Crystal	Symmetry	Method	Remark	Bulk over shear modulus	Longitudinal sound speed [km/s]	Transverse sound speed [km/s]	Mean sound speed [km/s]	Debye temperature [K]	Minimum lattice thermal conductivity [W/(m K)]	experiment
calcium gallium nitride Ca2GaN	Cmcm	r2SCAN	metallic, and in good metals electrons carry most of the heat	1.49	5.38	3.20	3.55	387	0.88	-
nickel aluminum silicide Ni3AlSi	C2/m	r2SCAN	metallic, and in good metals electrons carry most of the heat	2.48	6.67	3.41	3.82	511	1.5	-
silver zinc manganese selenide AgZnMn4Se8	F-43m	r2SCAN	metallic, and in good metals electrons carry most of the heat	3.66	4.05	1.81	2.05	218	0.55	-
Ba-Ca-La-Co compound BaCaLa2Co	P4/mmm	r2SCAN	metallic, and in good metals electrons carry most of the heat	1.50	2.89	1.72	1.90	170	0.32	-
ditellurium bromide (Te2Br)	Pnma	r²SCAN+rVV10	-	1.86	2.61	1.46	1.63	151	0.30	Te2Br (phase not stated): Debye temperature 135 K (calorimetric, low-temperature limit, from 1.5 to 5 K)
orthorhombic stannous sulfide	Pnma	r²SCAN+rVV10	-	1.50	3.48	2.07	2.29	235	0.50	longitudinal speed of sound 3715 m/s, or 3.715 km/s (ultrasonic pulse echo), transverse speed of sound 1701 m/s, or 1.701 km/s (ultrasonic pulse echo), Debye temperature 190 K (effective lattice temperature seen by Sn, high-temperature region, 119Sn Mössbauer recoil-free fraction)
Mn-Au-Zn compound MnAu6Zn8	R-3	r2SCAN	metallic, and in good metals electrons carry most of the heat	4.88	3.50	1.40	1.59	183	0.52	-
Hf3O	P6322	r2SCAN	metallic, and in good metals electrons carry most of the heat	1.97	4.47	2.46	2.74	317	0.79	-